HSE06+D3(BJ) run on Sn3TiS8 [P-3m1, No. 164], Br_S (site 3 of 4), 1 out of 24 finished: computed largest gap near EF = 1.077 eV, computed E_LUMO − E_HOMO = 0.000 eV
HSE06 run on Hg2NaKBr6 [R-3, No. 148] finished: computed largest gap near EF = 3.215 eV, computed E_LUMO − E_HOMO = 3.215 eV
CAM-B3LYP run on zinc-blende AlN, Ni_Al, 1 out of 27 (remark: doubtful) finished: computed largest gap near EF = 5.788 eV [observed: undoped AlN (zinc blende, F-43m): band gap 5.34 eV (indirect)]
HSE12s run on Al4GaAs2Sb3 [R3m, No. 160] finished: computed largest gap near EF = 1.005 eV, computed E_LUMO − E_HOMO = 1.005 eV
HSE06 run on BaBS3 [P1, No. 1], neutral V_S (site 1 of 6), supercell size: 30 atoms finished: computed largest gap near EF = 2.477 eV, computed E_LUMO − E_HOMO = 2.477 eV
HISS run on SnGe5Si8 [Cm, No. 8] finished: computed largest gap near EF = 1.039 eV, computed E_LUMO − E_HOMO = 1.039 eV
PBEsol run on InAg2AsTe4 [I-4, No. 82], Bi_As, 1 out of 4 finished: computed largest gap near EF = 0.504 eV, computed E_LUMO − E_HOMO = 0.504 eV
PBEsol run on Cs4BeP2 [R-3m], neutral Cs vacancy (11-fold site), 28-atom cell finished: computed largest gap near EF = 1.162 eV, computed E_LUMO − E_HOMO = 0.000 eV
r2SCAN run on InPd2Ti2Sb [Fdd2, No. 43], neutral Pd_In, supercell size: 24 atoms (remark: doubtful: the moment doesn't fit the electron count, so bands are partly filled on this k-mesh) finished: computed largest gap near EF = 0.306 eV, computed E_LUMO − E_HOMO = 0.000 eV
HSE06 run on H2Cu3O2F4 [P21/c, No. 14] (remark: not the ground state) finished: computed largest gap near EF = 4.180 eV, computed E_LUMO − E_HOMO = 4.180 eV, maximum site-projected spin moment = 0.816 μB
PBEsol run on Ga7P6As [Cm, No. 8] (remark: doubtful: it relaxed to a cell whose proportions differ from the given one's by over 8%) finished: computed largest gap near EF = 1.396 eV, computed E_LUMO − E_HOMO = 1.396 eV
HSE06 run on GeSe2 [I-42d], Co substituting for Ge, 1 in 10 (remark: doubtful) finished: computed largest gap near EF = 0.607 eV [observed: undoped GeSe2 (amorphous): optical gap 2.2 eV (optical absorption)]